Calculated properties

* amorphous Si3N4 with 4.3 F and 4.3 NH per nm², N atom (bonded to 3 H, and to Si of the surface; donating an H bond to N) of intact adsorbed NH3, coverage 0.86 per nm²: r²SCAN ΔSCF on r²SCAN+rVV10 geometries (remark: its lab check passed, but had no case like this; one small patch, and a learned potential made the glass; the surface is metastable, as it has a lower form) N 1s binding energy (referenced to the vacuum level of the adsorbate-free surface, calibrated to one measured line) 406.23 eV, N 1s relative binding energy (substrate line set to zero) 3.42 eV, ΔBE_initial(N 1s) vs. substrate peak 2.13 eV, N 1s core-level shift from the substrate line (final-state part only) 1.29 eV
* fluorinated bixbyite Y$_2$O$_3$(111), F areal density 3.1 × 10¹⁴ cm⁻², reaction Y* + 3 F* + 2 HI(g) → Y vacancy + YFI2(g) + 2 HF(g) at a top Y atom (originally bonded to 3 O and 3 F), 1.94 nm² cell: RPBE//r²SCAN+rVV10 (remark: r2SCAN+rVV10 missed its lab check on which materials etch) ΔE$_{overall}$ per atom removed 6.35 eV
* a-GaZnO (Ga:Zn = 2:1), Ga atom (neighbours O at 1.83, 1.85 and 1.95 Å; H at 1.52 Å; nearest metal Ga at 2.72 Å; 1.52 Å from the defect) at an O vacancy holding two H (charge 0; as two H on metals; the missing O was bonded to 3 Ga; nearest metals Ga at 1.8 Å, Ga at 2.1 Å, Ga at 2.2 Å, Zn at 3.4 Å and Ga at 3.5 Å): LAK on r²SCAN geometries (remark: such values missed their lab check; a learned potential made the glass) C_Q(⁷¹Ga) -34.3 MHz, η (EFG) 0.85
* amorphous InGaZnO_x (In/Ga/Zn molar ratio 3/1/1), Zn atom (neighbours O at 1.88, 1.91, 2.03 and 2.13 Å; nearest metal Ga at 3.01 Å), defect-free, quenched sample 8: r2SCAN meta-GGA (remark: not checked against measurements; a learned potential made the glass) Zn 1s binding energy shift in the initial-state approximation, relative to the Zn mean in the pristine film 0.17 eV
* Mn monomer at a close-packed step on V(110): transition-state theory on r²SCAN+rVV10 with PBEsol's prefactor (remark: this method missed its lab check on barriers; the program warned about an electronic state; functionals disagree on its spin; only a scale, as the barrier is under 3 kT) rate constant k(250 °C) per path for terrace hops 1.1e+11 s⁻¹, rate constant k(400 °C) per path for terrace hops 2.2e+11 s⁻¹
* Ru (P6$_3$/mmc, #194), pair of nitrogen and oxygen interstitials, 96-site supercell, 2.48 Å apart, sharing 2 host neighbours, N beside 6 Ru, O beside 4 Ru: r2SCAN meta-GGA (remark: not checked against measurements) binding energy (positive for attraction) -0.128 eV
* amorphous phase of As$_2$Se$_3$, one CH4 molecule, at one cell's bottleneck, centred 2.2 Å from the nearest atom of the undisturbed glass, closest contact H to As 2.57 Å: PBE0-D3(BJ) on r²SCAN+rVV10 geometries (remark: not checked against measurements; a learned potential made the glass; one of the path's saddles is unconfirmed, so the barrier may be too low; a lower path may be missing) E$_{TS}$ − E$_{gas}$ for permeation (TS: highest point of the easiest path through the glass, gas: free-gas reference state) 1.00 eV, E$_a$ for diffusion (highest transition state on the easiest route through the glass vs. the most stable site) 1.22 eV
* 2×1-reconstructed Si(100) slab with both atoms of every dimer singly F-terminated, C atom (bonded to 2 H, C and Al; one of 3 alike) of intact adsorbed AlEt3, coverage 0.85 per nm²: PBEsol ΔSCF on r²SCAN+rVV10 geometries (remark: not checked against measurements; at best metastable, as a reacted form is lower) carbon 1s core-electron binding energy shift (ΔCEBE) from C bonded to 2 H, C and Al in an isolated Al(C₂H₅)₃ molecule -1.09 eV
* gas-phase oxidative addition Ir(hfac)(CO)$_2$ + HCl → IrH(hfac)Cl(CO)$_2$, hfac: hexafluoroacetylacetonate: PBE0-D3(BJ)//ωB97X-D3(BJ) (remark: the same calculation in ωB97M-V missed its lab check on transition metals' reaction enthalpies) Δ$_r$H(298 K) -39.5 kJ/mol
* Ta (Im-3m), randomly placed Ir atoms on Ta sites, 3.0 per 100 lattice sites: r²SCAN on PBEsol geometries rough proportion of the projected density of states (PDOS) at the Fermi energy due to tantalum 99 %, rough proportion of the projected density of states (PDOS) at the Fermi energy due to iridium 1 %
* amorphous InGaZnO_x (In/Ga/Zn molar ratio 4/1/1), O atom (neighbours Ga at 2.04 Å (which has 5 O), In at 2.19 Å (4 O), In at 2.20 Å (4 O), In at 2.21 Å (5 O); 2.54 Å from the defect) at an O vacancy with one H 2.5 Å away (charge -1; as H on metal; the missing O was bonded to 4 In; the metals nearest to the vacant site are In at 1.9 Å, In at 2.0 Å, In at 2.0 Å, In at 2.4 Å and In at 3.7 Å): r²SCAN ΔSCF (remark: not checked against measurements; a learned potential made the glass; the structure isn't a minimum in HSE06; it may ionize in a larger cell; metals trap two of the electrons, and in HSE06 such forms are almost never as stable as charge +1; includes a lasting rearrangement of the glass; without the cell's charged background, about 0.2 eV higher per unit of positive charge) ΔE$_B$(O 1s) with respect to the pristine-film O average 0.17 eV
* amorphous InGaZnO_x (In/Ga/Zn molar ratio 2/1/3), O atom (bonded to 1 In and 3 Zn; 3.34 Å from the defect) at interstitial H (charge -1; as H on metal; nearest metals Zn at 1.7 Å, Zn at 1.7 Å, Zn at 2.5 Å, Zn at 2.7 Å and In at 3.0 Å): r2SCAN meta-GGA (remark: not checked against measurements; a learned potential made the glass; usually not the lowest form at this charge; includes a lasting rearrangement of the glass; without the cell's charged background, about 0.2 eV higher per unit of positive charge; with the core hole its sign may differ) O 1s binding energy shift in the initial-state approximation, relative to the O mean in the pristine film -0.25 eV, initial-state contribution to the O 1s binding energy shift, referenced to the same atom with no defect present 0.20 eV
* Al$_{0.25}$Ga$_{0.75}$N grown pseudomorphically on GaN(0001), N atom (bonded to 4 Ga at 1.86 to 2.01 Å; 3.2 Å from the defect's centre; 3.5 Å into the GaN from the interface at the N face (000-1) of GaN) at an N vacancy (charge +3; 3.6 Å into the GaN from the interface at the N face (000-1) of GaN) in a stack: r²SCAN ΔSCF on HSE06 geometries (remark: atoms' shifts narrowly missed their lab check; one small model of the interface; the alloy is an ordered stand-in) N 1s BE shift vs. the same atom without the defect 1.23 eV
* TaN (P$\bar{6}$m2, #187), Sn$_{\mathrm{N}}$: r2SCAN meta-GGA (remark: not checked against measurements; may not be converged with the cell's size) heat of solution of tin (references: bulk Sn, N$_2$) 12.51 eV
* zircon (ZrSiO$_4$), Va$_{\mathrm{Zr}}$, net spin 1 μB at charge -1 and 0 μB at charge -2: r2SCAN meta-GGA (remark: one charge is never the lowest (negative U)) generalized coordinate change ΔQ, charge states -1/-2 1.84 amu^½ Å, maximum ionic displacement between the -1 and -2 charge states 0.15 angstrom
* step H$_2$O* + F* → HF* + OH* on Rh(111) with a preadsorbed F coverage of 11.9 nm⁻², 1.01 nm² cell: r²SCAN+rVV10//rev-vdW-DF2 (remark: the same calculation in rev-vdW-DF2 missed its lab check on clean surfaces' barriers; the barrier may be too low, as DFT didn't follow the whole path; the slab's lower magnetic state isn't used) ΔE‡ from the separately adsorbed reactants 0.97 eV
* amorphous InGaZnO$_4$ capped with amorphous Al$_2$O$_3$, Al atom (bonded to 4 O at 1.72 to 1.87 Å; bonded to the added O; 3.8 Å into the amorphous Al2O3 from the interface) at interstitial O (charge 0; 2.3 Å into the amorphous Al2O3 from the interface) in a stack: HSE06 ΔSCF (remark: atoms' shifts narrowly missed their lab check; one small model of the interface; includes a wider rearrangement of the stack; atoms move off their sites; the frozen core made Al's shifts 12% off in test molecules) ΔBE(Al 2p) vs. the interior mean of defect-free amorphous Al$_2$O$_3$ 0.40 eV
* an extra Rh atom in amorphous GeS2, charge 0, mean over cells: r2SCAN meta-GGA (remark: not checked against measurements; a learned potential made the glass; the guest binds to a flaw of the glass in some cells; a lower path may be missing; the glass settles at the lowest site, which raises the barrier) E$_m$ for migration 10 Å away from the lowest-energy site 2.05 eV
* SiC (P63mc), N on Si's site at the C core of the basal 90° Shockley partial, 4H polytype, Burgers vector 1/3⟨1-100⟩, line along ⟨11-20⟩, glide plane (0001), core structure: glide set, with the single-period reconstruction, one defect per 12.3 Å of line: r2SCAN meta-GGA (remark: this method missed its lab check in Si) binding energy to the dislocation in charge state +1 (positive = attractive) 2.17 eV, binding energy to the dislocation in charge state 0 (positive = attractive) 2.29 eV, binding energy to the dislocation in charge state -1 (positive = attractive) 2.36 eV
* NiSi (Pnma, #62), Os in solid solution, rich limits set by the pure elements or spontaneous vacancies, ignoring other compounds: RPBE on r²SCAN geometries (remark: the same calculation in r2SCAN missed its lab check) equilibrium E$_a$ for Ni-vacancy-assisted diffusion from the ground-state site, Ni-rich 4.72 eV, activation energy for Ni-vacancy-mediated diffusion at equilibrium under Si-rich conditions, referenced to the most stable site 3.79 eV
* entrance-channel complex of the gas-phase RhHCl$_2$ + AlH$_3$ → RhH$_2$Cl + AlH$_2$Cl exchange reaction, triplet: ωB97X-D3(BJ) d(Al–Cl) for the bond formed by the reaction 3.63 angstrom, Al-Cl MBO (bond formed on reaction) 0.00
* a-InGaO (In:Ga = 1:2), Ga atom (bonded to 4 O; to 5 O without the defect; 2.44 Å from the defect) at an O vacancy holding one H (charge -1; as H on metal; the missing O was bonded to 1 In and 2 Ga; nearest metals Ga at 1.8 Å, In at 2.1 Å, Ga at 2.4 Å, In at 3.0 Å and Ga at 3.6 Å): HSE06 on r²SCAN geometries (remark: such values missed their lab check; a learned potential made the glass; it may ionize in a larger cell; metals trap two of the electrons, and in HSE06 such forms are almost never as stable as charge +1) C_Q(⁷¹Ga) 21.8 MHz
* O diffusion along the coincidence-site-lattice interface between Mo(110) and Ru(0001), matched at 15:16 surface cells, rotated by 24.7°, Ru strained by 3% and 0.9%: r2SCAN meta-GGA (remark: this method missed its lab check; an idealized interface) activation enthalpy of diffusion in the [$\bar{1}$11] direction, including any defect formation enthalpy 0.84 eV, activation enthalpy of diffusion in the [1$\bar{1}$2] direction, including any defect formation enthalpy 0.84 eV
* rutile SnO2 (P42/mnm), Hg on Sn's site, charge -1, spin 1/2, about C2h symmetry, nucleus: Sn with 6 O at 2.03 to 2.08 Å, 3.74 Å from the atom with the most spin, mean of 4 alike: DD-PBE0 on HSE06 geometries local spin population from Voronoi analysis 0.001 electrons
* GaP, Rh$_{\mathrm{Ga}}$, net spin 1 μB at charge +1 and 0 μB at charge 0: DD-r²SCAN (remark: the spin is unsure; a lower electronic state was found; such values missed their lab check) E$_{em}$ for electron capture at q = +1 (vertical, if radiative) 1.50 eV, optical ionization energy (vertical) for electron detrapping from charge 0 2.02 eV, vertical luminescence energy for valence-band hole capture, initial defect charge 0 0.33 eV, optical ionization energy (vertical) for hole detrapping from charge +1 0.86 eV
* a-SiO$_2$ (4.1 Si-CH$_3$/nm²), C atom (in C4H8O; bonded to 2 H and 2 C; one of 2 alike) of reacted butanal (turned into C5H11O (with CH3 from the slab, on Si)), coverage 0.69 per nm²: PBEsol ΔSCF on r²SCAN+rVV10 geometries (remark: not checked against measurements; one small patch, and a learned potential made the glass; other products may be lower) core-level C 1s binding-energy shift (relative to C bonded to 2 H and 2 C in gaseous butanal, a mean over 2 such atoms) -1.64 eV
* protolytic elimination of HI from Ta(NH$_2$)$_3$I$_2$ + NH$_3$ to form Ta(NH$_2$)$_4$I in the gas phase: PW6B95-D3(BJ)//ωB97X-D3(BJ) (remark: the same calculation in ωB97M-V missed its lab check on transition metals' reaction enthalpies) Δ$_r$H(298 K) 54.7 kJ/mol
* bimolecular gas-phase exchange MoH(O)$_2$Cl + SiH$_4$ → MoH$_2$(O)$_2$ + SiH$_3$Cl: PW6B95-D3(BJ)//ωB97X-D3(BJ) (remark: not checked against measurements) Δ$_r$H(298 K) 66.7 kJ/mol
* the reaction Ir(MeCp)(cod)* → Ir(cod)* + (MeCp)* on Ir(211) precovered with 1.1 (MeCp) per nm², 1.82 nm² cell, cod: 1,5-cyclooctadiene: rev-vdW-DF2 Ir–C distance in the transition state, breaking bond 2.61 angstrom, modulus of the imaginary harmonic frequency of the transition structure on a rigid slab 89 1/cm, net Bader charge of the adsorbate at the transition state -0.34 e, ZPE correction to E$_a$,fwd -0.07 eV
* amorphous InGaZnO_x (In/Ga/Zn molar ratio 3/2/1), Zn atom (bonded to 4 O at 1.94 to 2.02 Å), defect-free, quenched sample 7: r2SCAN meta-GGA (remark: such values missed their lab check; a learned potential made the glass) ⁶⁷Zn quadrupole coupling constant (C_Q) 13.4 MHz, η (EFG) 0.88
* monoclinic ZrO$_2$ (P2$_1$/c, #14), nearest-neighbor F$_{\mathrm{O}}$–La$_{\mathrm{Zr}}$ pair, charge +1, spin 1/2, on the O site with 3 Zr at a mean 2.09 Å, about C1 symmetry: DD-PBE0 on HSE06 geometries (remark: a lower, rearranged state exists) integrated spin density summed over all F sites 0.00 electrons, integrated spin density summed over all La sites 0.02 electrons, integrated spin density summed over all O sites 1.00 electrons, integrated spin density summed over all Zr sites -0.03 electrons
* an adatom of N on free-standing monolayer MoSi2N4: rev-vdW-DF2 (remark: not checked against measurements) neutral-state formation energy with gaseous N$_2$ as the reference phase 4.70 eV